Simulation summary

When a Cd-on-Al substitution (Cd_Al) in In2AlSb3 (I-4m2) (substitution level 1/5) is calculated with DFT-PBE (remark: doubtful), the substitution energy is 0.41 eV. When Sb substituting for Ge (site 2 of 6) in Sn2Ge3Si3 (P1) (1 in 12) is calculated with PET-OMAD-S (machine-learned potential), the substitution energy is 0.49 eV. We ran DFT (LDA) on an I-on-Te substitution (I_Te) in ordered MgS0.75Te0.25 (P3m1) (substitution level 1/4) (remark: doubtful: it includes the strain energy of another functional's geometry) and found that its substitution energy is 0.53 eV. When a P-on-O substitution (P_O) in H2CdO2 (P-3m1) ((0001) biaxial strain ε∥ = -1.6% (ordered-cell indexing), 1 of 12 sublattice sites) is calculated with PBE+D3(BJ), the substitution energy is 4.86 eV. When a Ti-on-Fe substitution (Ti_Fe) in rhombohedral bismuth iron oxide (substitution level 1/6) is calculated with DFT-PBEsol, the substitution energy is -4.73 eV. When Ge substituting for Sb in Al3As2Sb (I-4m2) (1 in 5) is calculated with PET-OMat-S (machine-learned potential), the substitution energy is 0.60 eV. When an O-on-N substitution (O_N) in Zr2CN (Pmmm) (+3% (100) biaxial strain ({110} of the parent cubic lattice), 1 out of 8 replaced) is calculated with DFT-PBEsol, the substitution energy is -1.76 eV. We ran DFT-PBEsol on an As-on-Si substitution (As_Si) (next to 2 Al, 2 Si and 8 Ti) in Ti4AlSi3 (I4/mmm) (substitution level 1/12) and found that its substitution energy is 0.36 eV. When a Sc-on-Hf substitution (Sc_Hf) in C14 HfAl2 (P6_3/mmc) (substitution level 1/12) is calculated with DFT-PBEsol (remark: doubtful: it includes the strain energy of another functional's geometry), the substitution energy is -0.02 eV. When Nb substituting for Mo (next to 6 Se) in MoSeTe (P-6m2) (1 in 8) is calculated with optB88-vdW (remark: doubtful: it includes the strain energy of another functional's geometry), the substitution energy is -0.92 eV. When B substituting for C (next to 4 Si) in GeSi2C2Sn (P3m1) (1 in 8) is calculated with DFT (LDA) (remark: doubtful: it includes the strain energy of another functional's geometry), the substitution energy is -0.95 eV. When a Se-on-S substitution (Se_S) (site 4 of 6) in PdTiMoS6 (Cm) (substitution level 1/18) is calculated with PBE+D3(BJ), the substitution energy is 0.28 eV. When an Al-on-Ge substitution (Al_Ge) in W2MoGeSi5 (P1) (substitution level 1/4) is calculated with MACE-MPA-0 (machine-learned potential), the substitution energy is -0.48 eV. When a Ta-on-W substitution (Ta_W) in WReO6 (P4/mmm) (substitution level 1/4) is calculated with AM05 (remark: doubtful: it includes the strain energy of another functional's geometry), the substitution energy is -1.31 eV. When Bi substituting for Se (next to 2 Sn and 1 Zr) in ZrSnSe4 (P2/m) (1 in 16) is calculated with DFT-r2SCAN (remark: doubtful: it includes the strain energy of another functional's geometry), the substitution energy is 1.46 eV. When Zr substituting for Sc (site 2 of 2) in YScAlN3 (P1) (1 in 4) is calculated with LAK (remark: doubtful: it includes the strain energy of another functional's geometry), the substitution energy is 0.63 eV. When Cd substituting for Y in Ga3YN4 (P-43m) (1 in 4) is calculated with rVV10 (remark: doubtful: it includes the strain energy of another functional's geometry), the substitution energy is 4.73 eV. When a Pb-on-B substitution (Pb_B) in BAl3P2As2 (P3m1) (substitution level 1/4) is calculated with DFT-r2SCAN, the substitution energy is -0.03 eV. We ran SevenNet-l3i5 (machine-learned potential) on a Zn-on-Cd substitution (Zn_Cd) in NaCl-type cadmium monosulfide (substitution level 1/16) and found that its substitution energy is 0.07 eV. We ran DFT-PBEsol on Fe substituting for Ni in TiNiSi2 (Pmmm) (1 in 8) and found that its substitution energy is 0.38 eV. We ran DFT-PBEsol on an Y-on-Zr substitution (Y_Zr) in m-zirconium(IV) oxide (substitution level 1/8) and found that its substitution energy is 2.39 eV. When an O-on-N substitution (O_N) (next to 4 Hf and 2 Ti) in ordered Hf0.75Ti0.25N (Pm-3m) (substitution level 1/16) is calculated with MACE-MPA-0 (machine-learned potential), the substitution energy is -1.59 eV. We ran optB86b-vdW on a Bi-on-Ge substitution (Bi_Ge) in tungsten digermanide (I4/mmm) (substitution level 1/18) (remark: doubtful: it includes the strain energy of another functional's geometry) and found that its substitution energy is 2.39 eV. We ran MACE-MPA-0+D3(BJ) (machine-learned potential) on an In-on-Sn substitution (In_Sn) in stannite-type copper zinc tin sulphide (substitution level 1/4) and found that its substitution energy is -0.27 eV.